Relaxed structures from a DFT study of the reaction GeH4(g) → GeH3* + H* (dissociative adsorption; GeH3 goes to the N atom and H to the Al atom) at two bonded surface atoms (bare Al and bare N) on clean AlN(10-10)

They can include metastable forms and reference structures, such as a clean host or a free molecule. Learned potentials proposed many of the starting structures, and made any amorphous part.

A slab (Al48GeH20N48), relaxed in r2SCAN+rVV10 with the first 48 atoms held:
117
Lattice="12.4152 0 0 0 9.9456 0 0 0 25" pbc="T T F"
H 0 4.48 6
H 3.104 4.48 6
H 6.208 4.48 6
H 9.311 4.48 6
H 0 9.453 6
H 3.104 9.453 6
H 6.208 9.453 6
H 9.311 9.453 6
H 0 2.213 6.542
H 3.104 2.213 6.542
H 6.208 2.213 6.542
H 9.311 2.213 6.542
H 0 7.186 6.542
H 3.104 7.186 6.542
H 6.208 7.186 6.542
H 9.311 7.186 6.542
Al 0 0 7.501
Al 3.104 0 7.501
Al 6.208 0 7.501
Al 9.311 0 7.501
N 0 1.898 7.501
N 3.104 1.898 7.501
N 6.208 1.898 7.501
N 9.311 1.898 7.501
Al 0 4.973 7.501
Al 3.104 4.973 7.501
Al 6.208 4.973 7.501
Al 9.311 4.973 7.501
N 0 6.871 7.501
N 3.104 6.871 7.501
N 6.208 6.871 7.501
N 9.311 6.871 7.501
Al 1.552 2.486 8.397
Al 4.656 2.486 8.397
Al 7.76 2.486 8.397
Al 10.863 2.486 8.397
N 1.552 4.385 8.397
N 4.656 4.385 8.397
N 7.76 4.385 8.397
N 10.863 4.385 8.397
Al 1.552 7.459 8.397
Al 4.656 7.459 8.397
Al 7.76 7.459 8.397
Al 10.863 7.459 8.397
N 1.552 9.357 8.397
N 4.656 9.357 8.397
N 7.76 9.357 8.397
N 10.863 9.357 8.397
N 1.55 1.874 10.176
N 4.658 1.874 10.176
N 7.76 1.875 10.178
N 10.863 1.875 10.178
Al 1.551 4.94 10.194
Al 4.657 4.94 10.194
Al 7.759 4.939 10.198
Al 10.864 4.939 10.198
N 1.552 6.848 10.176
N 4.655 6.848 10.176
N 7.757 6.849 10.182
N 10.866 6.849 10.182
Al 1.551 9.909 10.196
Al 4.656 9.909 10.196
Al 7.759 9.909 10.197
Al 10.864 9.909 10.197
Al 0 2.482 11.044
Al 3.104 2.477 11.04
Al 6.208 2.482 11.044
Al 9.311 2.482 11.045
Al 9.311 7.454 11.047
N 0.001 4.367 11.091
N 3.104 4.361 11.08
N 6.207 4.367 11.091
N 9.311 4.366 11.091
Al 0.007 7.454 11.054
Al 3.104 7.456 11.051
Al 6.201 7.454 11.055
N 0 9.338 11.089
N 3.104 9.34 11.083
N 6.208 9.338 11.089
N 9.311 9.339 11.09
N 0 1.852 12.878
N 3.104 1.851 12.872
N 6.208 1.852 12.878
N 9.312 1.853 12.88
Al 3.104 4.925 12.935
N 0.008 6.826 12.893
N 3.104 6.826 12.865
N 6.2 6.826 12.893
N 9.311 6.825 12.884
Al 0.003 4.926 12.963
Al 6.204 4.926 12.963
Al 9.311 4.925 12.964
Al 0.005 9.894 12.959
Al 3.104 9.894 12.952
Al 6.202 9.894 12.958
Al 9.311 9.897 12.96
Al 1.554 2.59 13.516
Al 4.654 2.589 13.516
Al 7.759 2.592 13.521
Al 10.864 2.592 13.521
Al 7.756 7.567 13.523
Al 10.866 7.567 13.522
Al 1.564 7.556 13.568
Al 4.644 7.557 13.571
N 1.559 4.338 13.731
N 4.648 4.338 13.73
N 7.757 4.341 13.734
N 10.865 4.341 13.734
N 1.555 9.317 13.727
N 4.653 9.318 13.727
N 7.758 9.316 13.73
N 10.865 9.316 13.73
H 1.888 6.931 15.576
H 4.366 6.928 15.558
Ge 3.131 6.446 16.36
H 3.131 4.942 16.469
H 3.146 7.194 17.684

A slab (Al48GeH20N48), relaxed in r2SCAN+rVV10 with the first 48 atoms held:
117
Lattice="12.4152 0 0 0 9.9456 0 0 0 25" pbc="T T F"
H 0 4.48 6
H 3.104 4.48 6
H 6.208 4.48 6
H 9.311 4.48 6
H 0 9.453 6
H 3.104 9.453 6
H 6.208 9.453 6
H 9.311 9.453 6
H 0 2.213 6.542
H 3.104 2.213 6.542
H 6.208 2.213 6.542
H 9.311 2.213 6.542
H 0 7.186 6.542
H 3.104 7.186 6.542
H 6.208 7.186 6.542
H 9.311 7.186 6.542
Al 0 0 7.501
Al 3.104 0 7.501
Al 6.208 0 7.501
Al 9.311 0 7.501
N 0 1.898 7.501
N 3.104 1.898 7.501
N 6.208 1.898 7.501
N 9.311 1.898 7.501
Al 0 4.973 7.501
Al 3.104 4.973 7.501
Al 6.208 4.973 7.501
Al 9.311 4.973 7.501
N 0 6.871 7.501
N 3.104 6.871 7.501
N 6.208 6.871 7.501
N 9.311 6.871 7.501
Al 1.552 2.486 8.397
Al 4.656 2.486 8.397
Al 7.76 2.486 8.397
Al 10.863 2.486 8.397
N 1.552 4.385 8.397
N 4.656 4.385 8.397
N 7.76 4.385 8.397
N 10.863 4.385 8.397
Al 1.552 7.459 8.397
Al 4.656 7.459 8.397
Al 7.76 7.459 8.397
Al 10.863 7.459 8.397
N 1.552 9.357 8.397
N 4.656 9.357 8.397
N 7.76 9.357 8.397
N 10.863 9.357 8.397
N 1.554 1.876 10.179
N 4.656 1.874 10.176
N 7.757 1.876 10.179
N 10.863 1.875 10.178
Al 1.553 4.936 10.197
Al 4.656 4.936 10.197
Al 7.759 4.936 10.197
Al 10.863 4.937 10.198
N 1.551 6.847 10.177
N 4.656 6.848 10.178
N 7.76 6.847 10.177
N 10.863 6.848 10.178
Al 1.553 9.912 10.197
Al 4.656 9.911 10.197
Al 7.759 9.912 10.197
Al 10.863 9.91 10.197
Al 0.001 2.482 11.044
Al 9.31 2.482 11.044
Al 0 7.454 11.045
Al 3.104 7.455 11.044
Al 6.208 7.455 11.044
Al 9.311 7.454 11.045
Al 3.11 2.481 11.053
Al 6.201 2.481 11.053
N 0 4.366 11.09
N 3.103 4.366 11.087
N 6.208 4.366 11.087
N 9.311 4.366 11.09
N 0 9.339 11.089
N 3.104 9.339 11.088
N 6.208 9.338 11.088
N 9.311 9.338 11.089
N -0.001 1.853 12.879
N 3.108 1.855 12.881
N 6.203 1.855 12.881
N 9.312 1.853 12.879
N 0 6.825 12.881
N 3.101 6.823 12.876
N 6.21 6.823 12.877
N 9.311 6.825 12.881
Al 0.002 4.925 12.962
Al 3.11 4.921 12.955
Al 6.202 4.92 12.955
Al 9.309 4.924 12.962
Al 0 9.898 12.96
Al 3.105 9.901 12.959
Al 6.206 9.901 12.959
Al 9.311 9.898 12.96
Al 1.555 2.592 13.515
Al 7.757 2.591 13.515
Al 10.863 2.595 13.521
Al 1.553 7.568 13.52
Al 4.656 7.56 13.517
Al 7.758 7.567 13.52
Al 10.863 7.566 13.522
Al 4.656 2.575 13.597
N 1.555 4.341 13.733
N 4.656 4.346 13.73
N 7.756 4.34 13.733
N 10.863 4.343 13.732
N 1.553 9.316 13.732
N 4.656 9.308 13.728
N 7.759 9.316 13.732
N 10.863 9.315 13.73
H 4.665 1.833 15.385
H 3.332 3.599 16.512
Ge 4.617 2.81 16.614
H 5.874 3.649 16.575
H 4.607 1.826 17.778

A slab (Al48GeH20N48), relaxed in r2SCAN+rVV10 with the first 48 atoms held:
117
Lattice="12.4152 0 0 0 9.9456 0 0 0 25" pbc="T T F"
H 0 4.48 6
H 3.104 4.48 6
H 6.208 4.48 6
H 9.311 4.48 6
H 0 9.453 6
H 3.104 9.453 6
H 6.208 9.453 6
H 9.311 9.453 6
H 0 2.213 6.542
H 3.104 2.213 6.542
H 6.208 2.213 6.542
H 9.311 2.213 6.542
H 0 7.186 6.542
H 3.104 7.186 6.542
H 6.208 7.186 6.542
H 9.311 7.186 6.542
Al 0 0 7.501
Al 3.104 0 7.501
Al 6.208 0 7.501
Al 9.311 0 7.501
N 0 1.898 7.501
N 3.104 1.898 7.501
N 6.208 1.898 7.501
N 9.311 1.898 7.501
Al 0 4.973 7.501
Al 3.104 4.973 7.501
Al 6.208 4.973 7.501
Al 9.311 4.973 7.501
N 0 6.871 7.501
N 3.104 6.871 7.501
N 6.208 6.871 7.501
N 9.311 6.871 7.501
Al 1.552 2.486 8.397
Al 4.656 2.486 8.397
Al 7.76 2.486 8.397
Al 10.863 2.486 8.397
N 1.552 4.385 8.397
N 4.656 4.385 8.397
N 7.76 4.385 8.397
N 10.863 4.385 8.397
Al 1.552 7.459 8.397
Al 4.656 7.459 8.397
Al 7.76 7.459 8.397
Al 10.863 7.459 8.397
N 1.552 9.357 8.397
N 4.656 9.357 8.397
N 7.76 9.357 8.397
N 10.863 9.357 8.397
N 1.56 1.884 10.189
N 4.656 1.876 10.169
N 7.761 1.878 10.169
N 10.857 1.881 10.189
Al 1.551 4.931 10.196
Al 4.655 4.942 10.183
Al 7.764 4.932 10.194
Al 10.86 4.932 10.202
N 1.554 6.844 10.181
N 4.651 6.848 10.177
N 7.761 6.842 10.177
N 10.864 6.845 10.179
Al 1.549 9.918 10.195
Al 4.657 9.918 10.19
Al 7.764 9.918 10.191
Al 10.86 9.916 10.199
Al 3.101 7.465 11.038
Al 6.21 7.456 11.032
Al 9.312 7.456 11.049
Al 12.413 7.455 11.047
Al 3.128 2.468 11.075
Al 6.209 2.473 11.054
Al 9.291 2.476 11.08
Al 12.413 2.48 11.054
N 0.004 4.366 11.096
N 3.117 4.362 11.096
N 6.193 4.367 11.077
N 9.308 4.362 11.093
N 0.001 9.34 11.088
N 3.102 9.346 11.085
N 6.209 9.332 11.067
N 9.311 9.342 11.089
N 6.216 1.869 12.818
N -0.001 1.856 12.893
N 3.128 1.876 12.913
N 9.287 1.859 12.921
Al 3.063 4.926 12.908
Al 6.258 4.916 12.892
N 0.003 6.823 12.884
N 3.111 6.822 12.886
N 6.195 6.813 12.873
N 9.31 6.815 12.878
Al 6.225 9.923 12.917
Al 9.298 4.908 12.967
Al 12.409 4.922 12.969
Al 3.098 9.921 12.951
Al 9.305 9.904 12.969
Al 12.411 9.899 12.962
Al 1.558 2.588 13.532
Al 10.85 2.587 13.539
Al 1.552 7.573 13.523
Al 4.662 7.613 13.478
Al 7.756 7.553 13.518
Al 10.858 7.559 13.525
Al 7.716 2.549 13.692
N 1.559 4.344 13.742
N 4.655 4.324 13.726
N 7.744 4.342 13.728
N 10.861 4.34 13.735
N 1.555 9.32 13.724
N 4.665 9.35 13.694
N 7.749 9.299 13.708
N 10.862 9.308 13.727
Al 4.713 2.413 13.774
H 4.679 4.625 14.701
H 7.334 1.991 15.439
Ge 5.788 1.969 16.008
H 5.876 0.638 16.756
H 5.982 3.061 17.081

A slab (Al48GeH20N48), relaxed in r2SCAN+rVV10 with the first 48 atoms held:
117
Lattice="12.4152 0 0 0 9.9456 0 0 0 25" pbc="T T F"
H 0 4.48 6
H 3.104 4.48 6
H 6.208 4.48 6
H 9.311 4.48 6
H 0 9.453 6
H 3.104 9.453 6
H 6.208 9.453 6
H 9.311 9.453 6
H 0 2.213 6.542
H 3.104 2.213 6.542
H 6.208 2.213 6.542
H 9.311 2.213 6.542
H 0 7.186 6.542
H 3.104 7.186 6.542
H 6.208 7.186 6.542
H 9.311 7.186 6.542
Al 0 0 7.501
Al 3.104 0 7.501
Al 6.208 0 7.501
Al 9.311 0 7.501
N 0 1.898 7.501
N 3.104 1.898 7.501
N 6.208 1.898 7.501
N 9.311 1.898 7.501
Al 0 4.973 7.501
Al 3.104 4.973 7.501
Al 6.208 4.973 7.501
Al 9.311 4.973 7.501
N 0 6.871 7.501
N 3.104 6.871 7.501
N 6.208 6.871 7.501
N 9.311 6.871 7.501
Al 1.552 2.486 8.397
Al 4.656 2.486 8.397
Al 7.76 2.486 8.397
Al 10.863 2.486 8.397
N 1.552 4.385 8.397
N 4.656 4.385 8.397
N 7.76 4.385 8.397
N 10.863 4.385 8.397
Al 1.552 7.459 8.397
Al 4.656 7.459 8.397
Al 7.76 7.459 8.397
Al 10.863 7.459 8.397
N 1.552 9.357 8.397
N 4.656 9.357 8.397
N 7.76 9.357 8.397
N 10.863 9.357 8.397
N 1.558 1.882 10.181
N 4.656 1.874 10.169
N 7.754 1.882 10.179
N 10.863 1.878 10.182
Al 1.552 4.932 10.196
Al 4.656 4.942 10.186
Al 7.76 4.932 10.195
Al 10.863 4.935 10.201
N 1.553 6.843 10.179
N 4.655 6.849 10.179
N 7.759 6.843 10.179
N 10.863 6.846 10.18
Al 1.551 9.918 10.194
Al 4.656 9.915 10.193
Al 7.761 9.918 10.194
Al 10.863 9.912 10.197
Al 0 7.455 11.048
Al 3.101 7.463 11.04
Al 6.211 7.462 11.039
Al 9.311 7.454 11.049
Al 0.004 2.48 11.052
Al 3.122 2.469 11.07
Al 6.191 2.469 11.067
Al 9.306 2.479 11.053
N 0.004 4.366 11.094
N 3.118 4.363 11.09
N 6.194 4.364 11.089
N 9.308 4.365 11.094
N 0 9.339 11.085
N 3.102 9.341 11.08
N 6.21 9.34 11.079
N 9.311 9.339 11.085
N 0.002 1.855 12.889
N 3.118 1.873 12.876
N 6.195 1.873 12.868
N 9.308 1.854 12.89
Al 3.064 4.921 12.908
Al 6.247 4.92 12.907
N 0.003 6.821 12.885
N 3.108 6.817 12.883
N 6.204 6.815 12.882
N 9.308 6.82 12.885
Al 3.097 9.923 12.947
Al 6.215 9.924 12.945
Al 0 4.92 12.969
Al 9.31 4.918 12.969
Al -0.001 9.899 12.958
Al 9.312 9.899 12.958
Al 1.566 2.578 13.537
Al 7.742 2.574 13.541
Al 10.863 2.589 13.534
Al 1.553 7.57 13.526
Al 4.656 7.6 13.486
Al 7.758 7.57 13.526
Al 10.863 7.561 13.529
N 1.559 4.335 13.736
N 4.655 4.335 13.727
N 7.751 4.333 13.736
N 10.863 4.339 13.734
N 1.554 9.317 13.716
N 4.657 9.335 13.69
N 7.757 9.316 13.713
N 10.863 9.31 13.721
Al 4.658 2.412 13.835
H 4.658 4.616 14.709
Ge 4.785 1.847 16.231
H 6.103 1.126 16.567
H 3.685 0.932 16.782
H 4.782 3.072 17.171
